- MnBi2GeS6 (R3): r²SCAN+rVV10 (remark: not the ground state; doubtful: the moment doesn't fit the electron count, so bands are partly filled on this k-mesh) highest spin moment of any atom 3.459 μ_B
- In3GaAl4N8 (Cm), neutral N-site vacancy (site 2 of 8), supercell of 32 atoms: r²SCAN+D4 calculated widest gap in the density of states around E_F 1.202 eV, calculated HOMO-LUMO gap 0.000 eV
- americium(III) chloride (P6_3/m), neutral Am-site vacancy, supercell of 24 atoms: PBEsol (remark: doubtful) D(E) averaged from about 0.4 eV below to about 0.4 eV above E_F 1.342 states/eV per atom, spin polarization P close to the Fermi level 97.74 %
- MoNi5 (F-43m): MACE-MPA-0 (machine-learned potential) Voigt–Reuss–Hill shear modulus 110.5 GPa, polycrystalline Young's modulus (Hill) 287.9 GPa, elastic constant C11 370.0 GPa, elastic constant C12 181.2 GPa, elastic constant C44 122.7 GPa, ν (Hill average) 0.303